{"formula": "MgZn5Se3Te3", "sg": "P3m1", "xc": "DFT (PBEsol)", "mean atomic volume [Å³ per atom]": 25.8}